Computed values

At the PBEsol level, a two-dimensional structure of Mg₂SeI₂ shows an ionization potential of 6.11 eV.
According to PBEsol, a (100)-oriented surface of NaLiTe in P4/nmm (6.7 Å film) has an ionization potential of 4.62 eV.
According to HSE06, a (100)-oriented surface of Cs₂MoOCl₅ in I4mm (10.7 Å film) has an ionization potential of 6.71 eV.
According to r2SCAN, the (11-20) surface of MgCdS2 in R3m (6.1 Å film) has an ionization potential of 6.24 eV.
At the HSE06 level, a (112̄0)-oriented surface of V₂SnO₆ in P3̄1m (4.9 Å film) (remark: doubtful: this k-mesh is coarse for a metal) shows an ionization potential of 7.26 eV.
According to r2SCAN, a (100)-oriented surface of ordered In₀.₄Al₀.₆Sb in I4̄m2 (4.5 Å film) has an ionization potential of 5.15 eV.
At the r2SCAN+D3(BJ) level, a two-dimensional structure of ZrSn₃Se₈ in P2/m (1 layer) shows an ionization potential of 6.38 eV.
According to PBEsol, a (010)-oriented surface of SrVO₃ in P2₁/m (7.9 Å film) has an ionization potential of 2.85 eV.
At the HSE06 level, a (100)-oriented surface of KMnCl₃ in P4/mbm (10.3 Å film) (remark: not the ground state) shows an ionization potential of 6.82 eV.
At the optB88-vdW level, the (100) surface of Ge in P43212 (8.9 Å film, hydrogen-capped) shows an ionization potential of 5.11 eV.
At the PBEsol+D3(BJ) level, a two-dimensional structure of PbCdBr₂I₂ in C2/m (1 layer) shows an ionization potential of 6.29 eV.
At the PBEsol level, a (100)-oriented surface of Sn₃O₄ in Pbam (7.3 Å film) shows an ionization potential of 5.43 eV.